Computed values

We ran DFT-r2SCAN on an H atom (of a hydroxyl; nearest O at 0.982 and 1.84 Å; its O has Ga at 1.92 Å (which has 4 O), In at 2.21 Å (6 O), Zn at 2.29 Å (5 O)) at interstitial H (charge +1; as a hydroxyl; nearest metals Zn at 2.2 Å, Ga at 2.3 Å, In at 2.4 Å, In at 2.6 Å and Zn at 2.7 Å) in a-InGaZnO₄ (remark: such values missed their lab check, which had only other elements; a learned potential made the glass) and found that its C_Q (e²qQ/h) of ²H is 0.238 MHz and its quadrupolar asymmetry parameter η_Q is 0.07.